Computed values

NiTaTe5 (#63), conduction-band electrons / r2SCAN + spin-orbit coupling (remark: The undoped crystal's own electrons and holes change the coefficient by 10 μV/K or more up to 10²⁰ per cm³ at 300 K, up to 10²⁰ at 600 K and up to 10²¹ at 900 K, and the second set's often at heavier doping and lower temperature too. Those values hang on the overlap, and on giving electrons and holes the same relaxation time. r2SCAN can close a real gap. HSE06 gives these bands no gap) / thermopower at 900 K for a doping level of 1e+18 cm⁻³ -4 uV/K / thermopower at 900 K for a doping level of 1e+19 cm⁻³ -4 uV/K / thermopower at 900 K for a doping level of 1e+20 cm⁻³ -4 uV/K / thermopower at 900 K for a doping level of 1e+21 cm⁻³ -7 uV/K
Na2CeCdO4 (P2/m) / r2SCAN meta-GGA / r.m.s. amplitude of vibration of cadmium parallel to the a axis at 298 K 0.074 Å / Cd rms displacement from equilibrium along b, ⟨u_b²⟩^(1/2), at 298 K 0.082 Å / root-mean-square displacement of cadmium along the c axis at 298 K 0.101 Å / r.m.s. amplitude of vibration of oxygen parallel to the a axis at 298 K 0.090 Å / O rms displacement from equilibrium along b, ⟨u_b²⟩^(1/2), at 298 K 0.091 Å / root-mean-square displacement of oxygen along the c axis at 298 K 0.090 Å
CdGe2Na2S6 (#9) / r2SCAN meta-GGA (remark: signs depend on the cell's orientation) / purely electronic Pockels coefficient r62 1.01 pm/V / purely electronic Pockels coefficient r51 -0.88 pm/V / purely electronic Pockels coefficient r21 0.93 pm/V / purely electronic Pockels coefficient r53 -0.72 pm/V / purely electronic Pockels coefficient r33 0.66 pm/V / purely electronic Pockels coefficient r11 0.57 pm/V
Ag5Sr (#191) / r2SCAN meta-GGA / position of the strongest Raman peak 86 cm-1